Simulation summary

SiO2 (I41/amd), at 4 GPa / BKS (force field) / enthalpy relative to the P41212 structure -252.4 meV/atom